{"formula": "AlH2(N(CH3)2) on W(110)", "xc": "detailed balance with unit sticking on r2SCAN+rVV10//rev-vdW-DF2", "remark": "the same calculation in rev-vdW-DF2 missed its lab check on binding energies", "log10 of the desorption rate constant in s⁻¹ at 200 °C": -23.1, "log10 of the desorption rate constant in s⁻¹ at 300 °C": -15.9, "log10 of the desorption rate constant in s⁻¹ at 400 °C": -10.8}
{"formula": "SiBr2 adsorbed on Si-terminated Mo5Si3(110)", "xc": "detailed balance with unit sticking on rev-vdW-DF2", "remark": "this method missed its lab check on binding energies", "log10 of the desorption rate constant in s⁻¹ at 200 °C": -10.1, "log10 of the desorption rate constant in s⁻¹ at 300 °C": -5.4, "log10 of the desorption rate constant in s⁻¹ at 400 °C": -2.1}
{"formula": "HCN adsorbed on Rh(211)", "xc": "detailed balance with unit sticking on optB88-vdW//rev-vdW-DF2", "remark": "the same calculation in rev-vdW-DF2 missed its lab check on binding energies", "log10 of the desorption rate constant in s⁻¹ at 200 °C": -4.3, "log10 of the desorption rate constant in s⁻¹ at 300 °C": -0.6, "log10 of the desorption rate constant in s⁻¹ at 400 °C": 2.0}
{"formula": "CH3I adsorbed on the Co/Si-terminated CoSi(100) surface", "xc": "detailed balance with unit sticking on rev-vdW-DF2", "remark": "this method missed its lab check on binding energies", "log10 of the desorption rate constant in s⁻¹ at 200 °C": 4.9, "log10 of the desorption rate constant in s⁻¹ at 300 °C": 6.7, "log10 of the desorption rate constant in s⁻¹ at 400 °C": 7.9}
{"formula": "cyclo[CH2CH2CH2CHCH] adsorbed on Si-terminated CoSi2(111)", "xc": "detailed balance with unit sticking on r2SCAN+rVV10//rev-vdW-DF2", "remark": "the same calculation in rev-vdW-DF2 missed its lab check on binding energies", "log10 of the desorption rate constant in s⁻¹ at 200 °C": 7.4, "log10 of the desorption rate constant in s⁻¹ at 300 °C": 9.2, "log10 of the desorption rate constant in s⁻¹ at 400 °C": 10.5}
{"formula": "SiCl3N(CH3)2 adsorbed on the (131) surface of C54-phase TiSi2 with mixed Si/Ti termination (lattice parameters a < b < c)", "xc": "detailed balance with unit sticking on r2SCAN+rVV10//rev-vdW-DF2", "remark": "the same calculation in rev-vdW-DF2 missed its lab check on binding energies", "log10 of the desorption rate constant in s⁻¹ at 200 °C": 5.7, "log10 of the desorption rate constant in s⁻¹ at 300 °C": 7.9, "log10 of the desorption rate constant in s⁻¹ at 400 °C": 9.4}
{"formula": "EtCpH adsorbed on Ni/Si-terminated NiSi(010) (axes b < a < c)", "case": "EtCpH: 1-ethylcyclopentadiene", "xc": "detailed balance with unit sticking on rev-vdW-DF2", "remark": "this method missed its lab check on binding energies", "log10 of the desorption rate constant in s⁻¹ at 200 °C": -6.0, "log10 of the desorption rate constant in s⁻¹ at 300 °C": -1.6, "log10 of the desorption rate constant in s⁻¹ at 400 °C": 1.4}
{"formula": "cyclo[CH2CH2CH2CHCH] surface species on cobalt (0001)", "xc": "detailed balance with unit sticking on r2SCAN+rVV10//rev-vdW-DF2", "remark": "the same calculation in rev-vdW-DF2 missed its lab check on binding energies", "log10 of the desorption rate constant in s⁻¹ at 200 °C": 3.4, "log10 of the desorption rate constant in s⁻¹ at 300 °C": 5.8, "log10 of the desorption rate constant in s⁻¹ at 400 °C": 7.6}